DFT results

formula, symmetry, theory, result
rhombohedral CoIn(BO3)2, R-3, r2SCAN+U, Co 3d orbital occupancy per atom 7.1; VBM-referenced center of mass of the occupied Co 3d partial DOS -2.03 eV; In 5s orbital occupancy per atom 0.5; VBM-referenced center of mass of the occupied In 5s partial DOS -5.74 eV; In 5p orbital occupancy per atom 0.7; VBM-referenced center of mass of the occupied In 5p partial DOS -4.20 eV
orthorhombic CaRh6Zn5, Immm, DFT-r2SCAN, atomic volume 14 A^3/atom